Simulation summary

CaSn3S4 (Cmmm), As substituting for S (next to 2 Ca and 4 Sn), 1 in 16
functional: r²SCAN+SOC
remark: doubtful: it includes the strain energy of another functional's geometry
substitution energy: 1.27 eV

MgNa3HP2O8 (P-1, triclinic), Si(P), 1 in 6
functional: DFT-PBEsol
substitution energy: 1.72 eV

Zn4Ag3MgBa2 (C222, orthorhombic), Al(Zn) (site 1 of 3), 1 in 12
functional: SOGGA
remark: doubtful: it includes the strain energy of another functional's geometry
substitution energy: -0.16 eV

FeB-type ZrGe, Hf(Zr), 1 in 16
functional: DFT (LDA)
remark: doubtful: it includes the strain energy of another functional's geometry
substitution energy: 0.35 eV

φ-In2Ag (I4/mcm, tetragonal), W(In), 1 in 16
functional: DFT-HSE06
substitution energy: 3.90 eV

Co3Si (P63/mmc, hexagonal), Ru(Si), 1 in 6
functional: OFR2
remark: doubtful: it includes the strain energy of another functional's geometry
substitution energy: 1.82 eV

MoW6Ta (P4/mmm, tetragonal), Hf(Ta), 1 in 4
functional: r²SCAN+SOC
substitution energy: 0.46 eV

GaNiPt2 (P4/mmm, tetragonal), Pd(Pt), 1 in 16
functional: MACE-MPA-0 (machine-learned potential)
substitution energy: 0.08 eV

Rh4MgSr2As3 (C222, orthorhombic), Ru(Rh) (site 2 of 3), 1 in 12
functional: DFT-r2SCAN
substitution energy: 0.37 eV

Ba2SnTiO6 (Fm-3m), Ga substituting for Ti, 1 in 4
functional: optB88-vdW
remark: doubtful: it includes the strain energy of another functional's geometry
substitution energy: 6.09 eV

Al2CuNiPt2Ti2 (P-4m2, tetragonal), Zn(Cu), 1 in 4
functional: DFT-r2SCAN
substitution energy: 0.14 eV

Al2Mg2Se5 (P-3m1, trigonal), Zn(Al), 1 in 8
functional: HSE06+D3(BJ)
remark: doubtful: it includes the strain energy of another functional's geometry
substitution energy: 1.50 eV

A15 AuTa3 (Pm-3n, cubic), Fe(Ta), 1 in 24
functional: DFT-HSE06
remark: doubtful
substitution energy: 0.33 eV

MoWNbS6 (P3m1, trigonal), Se(S) (site 1 of 6), 1 in 24
functional: r²SCAN+SOC
remark: doubtful: it includes the strain energy of another functional's geometry
substitution energy: 0.48 eV

FeSi2 (P4/mmm), Rh substituting for Si, 1 in 16
functional: DFT (LDA)
remark: doubtful: it includes the strain energy of another functional's geometry
substitution energy: 0.54 eV

rock-salt GaN (Fm-3m, cubic), Ir(Ga), 1 in 27
functional: MACE-MPA-0+D3(BJ) (machine-learned potential)
substitution energy: 2.53 eV

chalcopyrite CdGeAs2 (I-42d), W substituting for Ge, 1 in 8
functional: MACE-MPA-0 (machine-learned potential)
substitution energy: 1.77 eV

Sc4O (Pm-3m, cubic), Hf(Sc) (12-fold site), 1 in 32
functional: DFT-r2SCAN
substitution energy: -0.02 eV

alpha-Sn (Fd-3m), Ca substituting for Sn, 1 in 32
functional: PBEsol+SOC
remark: doubtful: it includes the strain energy of another functional's geometry
substitution energy: 0.96 eV

CuBa2O3 (Immm, orthorhombic), Pd(Cu), 1 in 5
functional: DFT (LDA)
remark: doubtful: it includes the strain energy of another functional's geometry
substitution energy: -0.27 eV

LiBeSb (Cmc21), Mg substituting for Li, 1 in 8
functional: DFT-r2SCAN
substitution energy: 1.82 eV

NiCrP (P-62m, hexagonal), S(P) (9-fold site), 1 in 9
functional: DFT-r2SCAN
substitution energy: 0.89 eV

L12 Pt3Co, Na(Pt), 1 in 24
functional: DFT-r2SCAN
substitution energy: 0.98 eV

Mn2InBiO6 (R3, rhombohedral), Mg(Mn) (site 1 of 2), 1 in 8
functional: r²SCAN+rVV10
remark: doubtful: it includes the strain energy of another functional's geometry
substitution energy: -1.52 eV

hexagonal GaTe (P63/mmc), In substituting for Te, 1 in 16
functional: HSE06+D3(BJ)
substitution energy: 2.62 eV

Ca2SrAs2 (P-3m1, trigonal), Bi(Ca), 1 in 12
functional: vdW-DF-cx
remark: doubtful: it includes the strain energy of another functional's geometry
substitution energy: 2.49 eV

Ba2Au4ZnGa3 (C222), Pb substituting for Ga (4-fold site), 1 in 9
functional: r²SCAN+rVV10
substitution energy: 0.25 eV

Hf3Zr3Co4Si6 (Amm2), Au substituting for Co (site 2 of 2), 1 in 12
functional: r²SCAN-L
remark: doubtful: it includes the strain energy of another functional's geometry
substitution energy: 1.15 eV

AgBC4N4 (P-43m, cubic), Ca(Ag), 1 in 4
functional: PET-OMat-S+D3(BJ) (machine-learned potential)
substitution energy: -5.00 eV

ordered WSe0.5Te1.5, Sb(Te) (site 1 of 3) in a sheet, 1 in 18
functional: MACE-MPA-0 (machine-learned potential)
substitution energy: 1.11 eV

NaBiHf2O6 (R3), P substituting for O (2-fold site), 1 in 18
functional: MACE-MPA-0+D3(BJ) (machine-learned potential)
substitution energy: 5.73 eV

TaTi2B6 (P6/mmm, hexagonal), Ga(B), 1 in 18
functional: DFT-r2SCAN
substitution energy: 3.88 eV